DFT results

tetragonal Cs$_{2}$ZnCl$_{4}$F (space group P4/mmm) / DFT-PBEsol (remark: doubtful: the cell and its end members may not have kept one structure) / energy of mixing ΔE$_{mix}$ (reference states: Cs$_{2}$ZnF$_{5}$ and Cs$_{2}$ZnCl$_{5}$, both in space group P4/mmm) 23.82 meV atom⁻¹
orthorhombic Cs$_{2}$ZnCl$_{2}$F$_{3}$ (space group Cmmm) / DFT-HSE06 (remark: doubtful: the cell and its end members may not have kept one structure) / energy of mixing ΔE$_{mix}$ (reference states: Cs$_{2}$ZnF$_{5}$ and Cs$_{2}$ZnCl$_{5}$, both in space group P4/mmm) -79.86 meV atom⁻¹